DD-PBE0 on HSE06 geometries gives boron-site magnesium (Mg_{B}) in BN (space group F-43m) (charge +1, spin 1, about C3v symmetry, nucleus: B with 4 N at 1.53 to 1.57 Å, 1.53 Å from the atom with the most spin, mean of 6 alike) (remark: probably depends on the cell's size) an isotropic hyperfine parameter a for ¹¹B of -6.83 MHz, a b(¹¹B) (A∥ = a + 2b) of 0.73 MHz, a boron-11 quadrupole coupling constant (QCC) of -0.30 MHz and a Voronoi atomic spin population ρ of -0.001 electrons.